Simulation summary

compound	case	theory	remark	result
clean Ru(0001)	tetrakis(dimethylamido)hafnium adsorbed on a full inhibitor layer of benzenethiol (bound by PhSH → C6H5S* + ½ H2; 1.9 per nm²), cell footprint 1.57 nm²	transition-state theory on r2SCAN+rVV10	not checked against measurements; with estimated vibrations	Arrhenius E$_{des}$ for intact molecular desorption at 250 °C 0.79 eV; base-10 logarithm of the Arrhenius A factor for non-dissociative desorption in s⁻¹ at 250 °C 19.1; log10 of the first-order rate constant for molecular desorption in s⁻¹ at 150 °C 9.7; log10 of the first-order rate constant for molecular desorption in s⁻¹ at 250 °C 11.5; log10 of the first-order rate constant for molecular desorption in s⁻¹ at 350 °C 12.7
hydroxylated ZrO$_{2}$($\bar{1}$11) in the monoclinic phase, with 4.5 bridging OH/nm²	tetrakis(dimethylamido)zirconium adsorbed on a full inhibitor layer of butanethiol (bound by BuSH + OH* → C4H9S* + H2O; 3.0 per nm²), less one molecule per cell,, cell footprint 1.33 nm²	transition-state theory on r2SCAN+rVV10	not checked against measurements; it binds more strongly between the inhibitors; with estimated vibrations	Arrhenius E$_{des}$ for intact molecular desorption at 250 °C 1.45 eV; base-10 logarithm of the Arrhenius A factor for non-dissociative desorption in s⁻¹ at 250 °C 25.2; log10 of the first-order rate constant for molecular desorption in s⁻¹ at 150 °C 7.9; log10 of the first-order rate constant for molecular desorption in s⁻¹ at 250 °C 11.2
TiN(111), with a full layer of O in the places of the next N, and H on one O in three, carrying the product of O-H* + MoCp2H2 → O-MoH(C5H5)2* + H2	H2 adsorbed, cell footprint 0.93 nm²	transition-state theory on r2SCAN+rVV10	not checked against measurements; the precursor's own reaction is doubtful; the reference surface relaxed to a lower form	Arrhenius E$_{des}$ for intact molecular desorption at 250 °C 0.03 eV; base-10 logarithm of the Arrhenius A factor for non-dissociative desorption in s⁻¹ at 250 °C 13.3; log10 of the first-order rate constant for molecular desorption in s⁻¹ at 150 °C 12.9; log10 of the first-order rate constant for molecular desorption in s⁻¹ at 250 °C 13.0; log10 of the first-order rate constant for molecular desorption in s⁻¹ at 350 °C 13.0; log10 of the first-order rate constant for molecular desorption in s⁻¹ at 450 °C 13.0
amorphous MoO$_{3}$ with 4.1 × 10¹⁴ OH/cm² (model of Mo native oxide)	tricarbonyl(trimethylenemethane)ruthenium adsorbed on a full inhibitor layer of pyridine (bound by pyridine → C5H4N* + H*; 2.0 per nm²), cell footprint 1.46 nm²	transition-state theory on HSE06-D3(BJ)//r2SCAN+rVV10	not checked against measurements; a structure isn't fully relaxed; one patch of a glass that a learned potential made; with estimated vibrations	Arrhenius E$_{des}$ for intact molecular desorption at 250 °C 0.84 eV; log10 of the first-order rate constant for molecular desorption in s⁻¹ at 150 °C 7.6; log10 of the first-order rate constant for molecular desorption in s⁻¹ at 250 °C 9.5; log10 of the first-order rate constant for molecular desorption in s⁻¹ at 350 °C 10.8
product state of O-H* + CoCp2 → O-Co(C$_{5}$H$_{5}$)* + CpH on a-SiO$_{2}$ at 4.1 OH nm⁻²	H2 adsorbed, cell footprint 1.45 nm²	transition-state theory on optB88-vdW//r2SCAN+rVV10	not checked against measurements; one patch of a glass that a learned potential made; the precursor's own reaction is doubtful; the slab has a lower form	Arrhenius E$_{des}$ for intact molecular desorption at 250 °C 0.71 eV; log10 of the first-order rate constant for molecular desorption in s⁻¹ at 150 °C 7.3; log10 of the first-order rate constant for molecular desorption in s⁻¹ at 250 °C 8.9; log10 of the first-order rate constant for molecular desorption in s⁻¹ at 350 °C 10.0; log10 of the first-order rate constant for molecular desorption in s⁻¹ at 450 °C 10.8
disordered RuO2 layer on Ru(0001), with 3.8 OH per nm² (a model of ruthenium's native oxide)	bis(ethylcyclopentadienyl)ruthenium adsorbed on a full inhibitor layer of acetic acid (bound by AcOH + OH* → C2H3O2* + H2O; 3.8 per nm²), less one molecule per cell,, 1.57 nm² cell	transition-state theory on r2SCAN+rVV10	not checked against measurements; a better pose may have been missed; one patch of a glass that a learned potential made; the reference layer relaxed to a lower form; with estimated vibrations	Arrhenius E$_{des}$ for intact molecular desorption at 250 °C 0.88 eV; base-10 logarithm of the Arrhenius A factor for non-dissociative desorption in s⁻¹ at 250 °C 18.2; log10 of the first-order rate constant for molecular desorption in s⁻¹ at 150 °C 7.7; log10 of the first-order rate constant for molecular desorption in s⁻¹ at 250 °C 9.8; log10 of the first-order rate constant for molecular desorption in s⁻¹ at 350 °C 11.1
H-passivated Ge(100)-2×1 with each dimer atom bonded to one H	RuO4 adsorbed, cell footprint 1.28 nm²	transition-state theory on rev-vdW-DF2//r2SCAN+rVV10	not checked against measurements; an electron probably moves on adsorption	Arrhenius E$_{des}$ for intact molecular desorption at 250 °C 0.40 eV; log10 of the first-order rate constant for molecular desorption in s⁻¹ at 150 °C 10.4; log10 of the first-order rate constant for molecular desorption in s⁻¹ at 250 °C 11.4; log10 of the first-order rate constant for molecular desorption in s⁻¹ at 350 °C 12.0; log10 of the first-order rate constant for molecular desorption in s⁻¹ at 450 °C 12.4
OH- and H-passivated Si(100)-(2×1) with one of each on every dimer and the OH groups lined up on a single side of the row	tricarbonyl(trimethylenemethane)ruthenium adsorbed, cell footprint 1.18 nm²	transition-state theory on ωB97M-V//r2SCAN+rVV10	not checked against measurements	Arrhenius E$_{des}$ for intact molecular desorption at 250 °C 0.49 eV; log10 of the first-order rate constant for molecular desorption in s⁻¹ at 150 °C 11.4; log10 of the first-order rate constant for molecular desorption in s⁻¹ at 250 °C 12.6